Calculations on barium zinc oxysulfide (BaZnOS) (Cmcm, No. 63) with r2SCAN+rVV10 yield an energy of formation of -2.10 eV per atom.
Experimentally, ThGeTe (tetragonal) has a density of 8.97 g/cm³ (powder, X-ray density). Calculations on ThGeTe (I4/mmm, No. 139) with r2SCAN+rVV10 yield a density of 8.81 g/cm³, an energy above competing phases of 8 meV/atom, a cohesive energy of 5.42 eV/atom and a states at Fermi level of 0.19 per eV per atom.
With BEEF-vdW, on RPBE's structures, we obtain for the (10-11) intermetallic Dy2Fe14Al3 surface (R-3m, No. 166) an adsorption energy of H by BEEF-vdW of -0.65 eV, an adsorption energy of S by BEEF-vdW of -2.98 eV and an adsorption energy of H less that of S by BEEF-vdW of 2.33 eV.
With r2SCAN+rVV10, we obtain for the (11-22) Y5Ge3C surface (P63/mcm, No. 193) a surface energy of 1.33 J/m².
Calculations on the scandium indium sulfide Sc3InS6 (R3, No. 146) with r2SCAN+rVV10 yield an energy of formation of -1.81 eV per atom.
Calculations on BaNd2O4 (Pnma) with DFT (r2SCAN) yield a static permittivity of 23.1.
With DFT (r2SCAN), we obtain for the barium copper arsenide BaCu6As2 (P4/mmm, No. 123) a density of 7.29 g/cm³, an energy above competing phases of 14 meV/atom, a cohesive energy of 3.79 eV/atom and a states at Fermi level of 0.33 per eV per atom.
Calculations on Ba2GeAs2 (P21/c, No. 14) with G0W0@r2SCAN yield a calculated band gap by G0W0 of 1.08 eV.
Calculations on the (010) Sc3SbS surface (C2/c, No. 15) with r2SCAN+rVV10 yield a surface energy of 1.07 J/m².
With r2SCAN+rVV10, we obtain for the (-111) surface of hafnium tin hydride HfSn15H64 (P1, No. 1) a surface energy of 0.08 J/m².
Calculations on intermetallic CoZn13 (C2/m, No. 12) with RPBE (remark: +0.08 eV and −0.14 eV on other faces) yield an adsorption energy of O by RPBE of 0.22 eV.
Calculations on Ca6PtAg5 (Cmmm) with DFT (r2SCAN) yield a net moment of 0.00 μB per atom.
Calculations on the (20-21) intermetallic SrPd5 surface (P6/mmm, No. 191) with DFT (LDA) yield a surface energy of 1.63 J/m².
Calculations on the (331) Ga4As3N surface (P-43m, No. 215) with r2SCAN+rVV10 yield a surface energy of 0.88 J/m².
With DFT (r2SCAN), we obtain for the (110) surface of scandium platinum silicide Sc2PtSi (Fm-3m, No. 225) a work function of 3.45 eV.
With DFT (r2SCAN), we obtain for Li3BiSiO5 (Pna21) an energy of formation of -2.22 eV per atom.
Calculations on scheelite samarium orthovanadate with HSE06 with spin-orbit coupling where it matters, over all directions (remark: without spin-orbit coupling) yield a mean electron mass of 2.46 electron masses.
Calculations on Al2Cu2TeSe3 (C2, No. 5) with DFT (r2SCAN) yield a net moment of 0.00 μB per atom.
With DFT (r2SCAN), we obtain for intermetallic FeCo6Ga5 (P-3m1, No. 164) a density of 9.06 g/cm³, an energy above competing phases of 11 meV/atom, a cohesive energy of 4.13 eV/atom and a states at Fermi level of 0.24 per eV per atom.
Calculations on Cu2Ga2TeSe3 (C2) with DFT (r2SCAN) yield a shear modulus of 31 GPa and a Young's modulus of 80 GPa.
Calculations on the titanium tin oxide TiSn2O4 (P42/mbc, No. 135) with HSEsol yield a volume of 14.9 Å³ per atom.
Calculations on the (100) surface of Zn2TaN3 (Cmc21) with the study of adsorption in HSE06+D4 (starting from r2SCAN's structures) yield an adsorption energy of CO by HSE06+D4 of -0.50 eV.
Calculations on the magnesium indium gallium oxide Mg3InGaO6 (R3m, No. 160) with DFT (r2SCAN) yield a volume of 11.7 Å³ per atom.
With DFT (r2SCAN), we obtain for a neutral N vacancy in TbFe2GeN (Cmcm) (N-rich) a defect formation energy of 3.16 eV.